Calculated properties

Within Boltzmann equation in PET-MAD, on a structure that the potential relaxed and DFT didn't, O6 Sn1 Ti2 (space group C2/c) (temperature: 300) is found to have a mean lattice thermal conductivity at 300 K by the Boltzmann equation in a learned potential of 8.46 W/(m K), a mean lattice thermal conductivity with one isotope of each element at 300 K by the Boltzmann equation in a learned potential of 8.54 W/(m K), a mean width of the phonons, as a share of their frequency, at 300 K by the Boltzmann equation in a learned potential of 2.0 %, a share of the lattice thermal conductivity that is tunnelling between modes at 300 K by the Boltzmann equation in a learned potential of 7 %, a share of the heat-carrying phonons' scattering that is by four-phonon collisions at 300 K by the Boltzmann equation in a learned potential of 4 % and a free path beyond which half of the heat is carried at 300 K by the Boltzmann equation in a learned potential of 57.0 nm. Within GW (G0W0 from HSE06), Hf3 O9 Ra2 Sr1 (space group Fmmm) (start: HSE06) is found to have a theoretical band gap of 6.25 eV. Ru4CuGa3 (space group Im-3m) was studied in DFT-PBE, where its volume equals 13.6 Å³/atom. As1 Au1 Te1 (space group Pca2<sub>1</sub>) was studied in DFT-r2SCAN, where its magnetic moment equals 0.00 μB/atom. Within self-consistent phonons (a learned potential corrected by PBEsol, on DFT's structure as the potential relaxed it when warm), ScRhPdPb (space group F-43m) (temperature: 300) is found to have a lowest static frequency in the superlattice at 300 K by SCPH in a potential corrected to PBEsol of -14 cm⁻¹, a static frequency of the softest mode that doubles the cell at 300 K by SCPH in a potential corrected to PBEsol of 40 cm⁻¹, a static frequency of the lowest optical mode at Γ at 300 K by SCPH in a potential corrected to PBEsol of 94 cm⁻¹, an anharmonicity σ at 300 K by SCPH in a potential corrected to PBEsol of 0.36, a volume at 300 K by SCPH in a potential corrected to PBEsol of 17.59 Å³ per atom and a temperature from which it is stable by SCPH in a potential corrected to PBEsol of 710 K. Cu1 Lu1 Sn1 (space group P6<sub>3</sub>mc) was studied in DFT-r2SCAN, where its magnetic moment equals 0.00 μB/atom. LiMg2Hg2 (space group P4/mbm) was studied in DFT-r2SCAN, where its formation energy equals -0.23 eV/atom. Experimentally, NaAlH4 (I41/a) has a formation enthalpy of -115.5 kJ/mol, or -0.1995 eV/atom (298 K). NaAlH4 (space group Cmc21) was studied in DFT-r2SCAN, where its formation energy equals -0.19 eV/atom.